Computed values

At the PBEsol level, the (001) surface of SrIn2Bi (Pmmn) (15.2 Å film) shows an E_vac − EF of 3.39 eV.

According to MVS, the point defect Ge_{Cu} in Cu2Al3 intermetallic (P-3m1) (1 of 12 replaced) has a density of states N(E) averaged over approximately EF ± 0.4 eV of 0.217 states/eV per atom.

At the PET-OMat-S (machine-learned potential) level, CaLa4N4 (I4/m) shows a lowest zone-center optical phonon frequency (negative if imaginary) of 97.04 cm^-1.

At the PBEsol level, BaGaGe (P63/mmc) shows a density of states N(E) averaged over approximately EF ± 0.4 eV of 0.468 states/eV per atom.